Simulation summary

According to MACE-MPA-0 (machine-learned potential), monoclinic GaAlB2N4 [No. 8] (-3% biaxial strain in the (100) plane) has a strain energy of 24.38 meV/atom and a mean biaxial stress (tension positive) of -16.20 GPa. At the PET-OMat-S (machine-learned potential) level, tetragonal Hf2Ti3N5 [No. 139] (+3.6% uniaxial strain along [001]) shows a strain energy of 16.42 meV/atom and a uniaxial normal stress (compression negative) of 12.76 GPa. At the PBE level, monoclinic Y2GeSiO7 [No. 6] (+1% biaxial strain in the (001) plane) shows a strain energy of 1.528 meV/atom and a mean biaxial stress (tension positive) of 1.871 GPa. At the PBEsol level, tetragonal KNaAl2Te4 [No. 97] (+3% uniaxial strain along [001]) shows a strain energy of 5.347 meV/atom and a uniaxial normal stress (compression negative) of 1.930 GPa. According to PBE, monoclinic SnGeSi6 [No. 8] (+0.8% biaxial strain in the (010) plane) has a strain energy of 1.479 meV/atom and a mean biaxial stress (tension positive) of 1.347 GPa. According to PBE, CuGaSSe [Cc] (+2.4% biaxial strain in the (100) plane, other dimensions held) has a strain energy of 11.24 meV/atom and a mean biaxial stress (tension positive) of 3.455 GPa. At the r²SCAN level, SnSi3 [P-4m2] (+3% biaxial strain in the (001) plane) shows a strain energy of 17.46 meV/atom and a mean biaxial stress (tension positive) of 3.863 GPa. At the PBE+D3(BJ) level, rhombohedral Si3Ge3N8 [No. 146] (+4.5% uniaxial strain along [0001]) shows a strain energy of 25.11 meV/atom and a uniaxial normal stress (compression negative) of 16.49 GPa. At the PET-OMat-S (machine-learned potential) level, trigonal MnZn5O6 [No. 156] (+3% uniaxial strain along [11-20], other dimensions held) shows a strain energy of 6.352 meV/atom and a uniaxial normal stress (compression negative) of 5.233 GPa. According to SevenNet-0 (machine-learned potential), brookite (titanium dioxide) (+3% biaxial strain in the (100) plane) has a strain energy of 14.41 meV/atom and a mean biaxial stress (tension positive) of 6.772 GPa. At the CHGNet 0.3.0 (machine-learned potential) level, rhombohedral ScGaBi2O6 [No. 146] (+1.6% uniaxial strain along [11-20], other dimensions held) shows a strain energy of 1.677 meV/atom and a uniaxial normal stress (compression negative) of 2.483 GPa. At the PBEsol level, hexagonal cadmium selenide (+1.5% biaxial strain in the (0001) plane, other dimensions held) shows a strain energy of 4.117 meV/atom and a mean biaxial stress (tension positive) of 1.679 GPa.